Calculated properties

Rb₃KBi₂O₅ [Cm] | r2SCAN | electric field gradient (EFG) Vzz at potassium nuclei -0.71 ×10²¹ V/m² | (Vxx − Vyy)/Vzz at the K site 0.11 | size of the K NMR quadrupolar coupling CQ 1.04 MHz | highest NQR transition frequency for K 0.522 MHz
TiNbC [R-3m] | r2SCAN | mean atomic volume 13.7 A^3/atom
SrCdP₄O₁₂ [P2₁/c] | r2SCAN | electric field gradient (EFG) Vzz at strontium nuclei 6.32 ×10²¹ V/m² | (Vxx − Vyy)/Vzz at the Sr site 0.41 | size of the Sr NMR quadrupolar coupling CQ 46.6 MHz | highest NQR transition frequency for Sr 7.66 MHz | electric field gradient (EFG) Vzz at cadmium nuclei -5.81 ×10²¹ V/m² | (Vxx − Vyy)/Vzz at the Cd site 0.49
BaCoSb2 [Cmcm] | r²SCAN+rVV10 | computed E_gap 0.00 eV